HISS run on interstitial O near the interfaces of Hf0.5Zr0.5O2 on an interfacial SiO2 layer on Si(001), 1.9 Å into the amorphous Hf0.5Zr0.5O2 from interface 3, the second interface of SiO2 with Hf0.5Zr0.5O2, bonded to 1 Hf + 1 O + 1 Zr at charge 0, bonded to 1 Hf + 1 Zr at charge -2 (remark: one site in one model; shallow levels aren't counted; includes a wider rearrangement of the stack; the defect moves or rebonds away from this site; its depth differs with its charge) finished: charge state stable for all Fermi levels in the Si band gap = -2 e
DFT-r2SCAN run on vacant Si site near the boundary between HfO2 and a Si(001) substrate, 0.3 Å into the Si from interface 2, the lower (001) face of Si against HfO2, at a site bonded to 2 O + 2 Si (remark: one site in one model; shallow levels aren't counted; includes a wider rearrangement of the stack) finished: charge state stable for all Fermi levels in the Si band gap = 0.00 e
TASK run on P on the Si site near the interface of Al2O3 on Si(001), 3.2 Å beneath the top (001) surface of Si in contact with Al2O3, interface 1 (remark: one site in one model; shallow levels aren't counted; includes a wider rearrangement of the stack) finished: charge state stable for all Fermi levels in the Si band gap = 1 e
DFT-r2SCAN run on O_i in the interfacial region of SiO2 on Si(111), 5.6 Å from interface 2 in a-SiO2, bonded to 2 Si for q = 0 and to 2 Si for q = -2 (remark: one site in one model; shallow levels aren't counted; the defect moves or rebonds away from this site; its depth differs with its charge) finished: charge state stable for all Fermi levels in the Si band gap = -2 e